{"formula": "amorphous InGaZnO4 (cooled at 270 K/ps)", "case": "Ga atom (bonded to 5 O; to 4 O without the defect; 3.10 Å from the defect) at interstitial H (charge -1; as a hydroxyl; nearest metals Ga at 2.3 Å, Ga at 2.6 Å, In at 2.9 Å, Ga at 2.9 Å and Zn at 3.0 Å)", "xc": "HSE06 on r2SCAN geometries", "remark": "such values missed their lab check; a learned potential made the glass; metals trap two of the electrons, and in HSE06 such forms are almost never as stable as charge +1; includes a lasting rearrangement of the glass", "⁷¹Ga quadrupolar coupling constant C_Q [MHz]": -28.0}